Calculated properties

r²SCAN predicts that Y at the position of one Hf atom in amorphous HfO2 between Ru(0001) electrodes (2.7 Å from the electrode's outer plane at interface 1, at a site bonded to 5 O + 3 Ru, 10.5×10¹³ per cm²) (remark: one site in one model) has a ΔN_Bader of the electrode due to the defect (positive for electrons gained) of -0.32, a distance from the Y atom to its nearest bonded neighbour, O of 2.16 Å and a net atomic charge of Y from Bader analysis of 2.17 e.
r²SCAN predicts that an O vacancy in a stack of orthorhombic Hf0.5Zr0.5O2 between TiN(111) electrodes with 5.6 more O per nm² (7.1 Å from the electrode's outer plane at interface 1, in the orthorhombic Hf0.5Zr0.5O2, at a site bonded to 2 Hf + 1 Zr, 6.3×10¹³ per cm²) (remark: one site in one model; another charge is nearly as low) has a ΔN_Bader of the electrode due to the defect (positive for electrons gained) of -0.01 and a shortest Hf-Zr distance across the vacancy of 3.21 Å.
HSE06 gives the Si site occupied by La in a stack of amorphous SiO2 between two Mo(110) contacts with an extra 1.8 O per nm² (3.9 Å from the electrode's outer plane at interface 1, in the amorphous SiO2, at a site bonded to 4 O, 8.9×10¹³ per cm²) (remark: one site in one model; the defect moves or rebonds away from this site) a ΔN_Bader of the electrode due to the defect (positive for electrons gained) of -0.43 and a net atomic charge of La from Bader analysis of 2.24 e.
LAK gives interstitial hydrogen in a monoclinic HfO2(001) stack between TaN(001) electrodes (1.8 Å from the electrode's outer plane at interface 1, 7.5×10¹³ per cm²) (remark: one site in one model) a ΔN_Bader of the electrode due to the defect (positive for electrons gained) of -0.19 and a net atomic charge of H from Bader analysis of -0.66 e.
PBEsol gives C on O's site in a stack of monoclinic HfO2(010) between W(110) electrodes (1.4 Å from the electrode's outer plane at interface 1, at a site bonded to 1 Hf + 2 W, 9.4×10¹³ per cm²) (remark: one site in one model; the defect moves or rebonds away from this site) a ΔN_Bader of the electrode due to the defect (positive for electrons gained) of -0.42 and a net atomic charge of C from Bader analysis of -1.66 e.
LAK gives Nb on Hf's site in a stack of monoclinic HfO2(001) between Ti3AlC(001) electrodes (2.2 Å from the electrode's outer plane at interface 1, at a site bonded to 6 O, 7.5×10¹³ per cm²) (remark: one site in one model) a ΔN_Bader of the electrode due to the defect (positive for electrons gained) of -0.64 and a net atomic charge of Nb from Bader analysis of 1.19 e.
HSE06 gives V_O in an amorphous-HfO2 stack between TiN(001) electrodes (2.2 Å from the electrode's outer plane at interface 2, at a site bonded to 3 Hf + 1 Ti, 8.6×10¹³ per cm²) (remark: one site in one model; the defect moves or rebonds away from this site) a ΔN_Bader of the electrode due to the defect (positive for electrons gained) of 1.09.
r²SCAN gives the Si site occupied by Y in a stack of amorphous SiO2 between two Ru(0001) contacts with an extra 1.1 O per nm² (2.6 Å from the electrode's outer plane at interface 1, at a site bonded to 4 O, 10.5×10¹³ per cm²) (remark: one site in one model) a ΔN_Bader of the electrode due to the defect (positive for electrons gained) of -0.26, a distance from the Y atom to its nearest bonded neighbour, O of 2.04 Å and a net atomic charge of Y from Bader analysis of 2.19 e.